Computed values

formula & symmetry & case & functional & result \\
\hline
Nb2Si3C3Sn2 & P3m1 & - & PBEsol & DOS within ~0.2 eV of EF 0.663 states/eV per atom \\
intermetallic NbCo2 & Fd-3m & - & PBE & DOS within ~0.2 eV of EF 1.564 states/eV per atom \\
CSi3 & P3m1 & +1% equibiaxial strain in (0001) & PBEsol & DOS within ~0.2 eV of EF 0.180 states/eV per atom; total energy per atom referenced to zero strain 1.368 meV/atom; average in-plane stress (tensile positive) 2.028 GPa \\
Co2Te3 (cobalt telluride) & R-3 & - & LDA & DOS within ~0.2 eV of EF 0.823 states/eV per atom; spin polarization near the Fermi level -10.39 %; highest spin magnetic moment among all atomic sites 0.249 Bohr magnetons \\
Ta2NbP3 (tantalum niobium phosphide) & P-6 & - & PBE & DOS within ~0.2 eV of EF 0.393 states/eV per atom \\
NaNiFeAs2 (sodium nickel iron arsenide) & I-4m2 & - & LAK & DOS within ~0.2 eV of EF 0.380 states/eV per atom \\
intermetallic Rh2Ni & P-3m1 & - & r2SCAN & DOS within ~0.2 eV of EF 1.334 states/eV per atom; average Fermi velocity 3.925 10⁵ m/s; spin polarization near the Fermi level -6.58 %; highest spin magnetic moment among all atomic sites 0.887 Bohr magnetons \\
intermetallic TaRhCu2 & P4/mmm & - & WC & DOS within ~0.2 eV of EF 1.020 states/eV per atom; average Fermi velocity 2.919 10⁵ m/s \\
HfZr4N5 (hafnium zirconium nitride) & R-3m & -1% equibiaxial strain in (0001) & PBE & DOS within ~0.2 eV of EF 0.345 states/eV per atom; total energy per atom referenced to zero strain 3.466 meV/atom; average in-plane stress (tensile positive) -4.559 GPa \\
Hf2ZrWC4 (hafnium zirconium tungsten carbide) & C2/m & - & PBE & DOS within ~0.2 eV of EF 0.299 states/eV per atom \\
W4Mo3 & Fmm2 & -1% biaxial strain in the (001) plane & PBE & DOS within ~0.2 eV of EF 0.534 states/eV per atom \\
rhombohedral lanthanum ferrite & R-3c & without spin polarization & optB86b-vdW & DOS within ~0.2 eV of EF 1.217 states/eV per atom; ΔE relative to the FM-initialized calculation 358.6 meV per Fe atom \\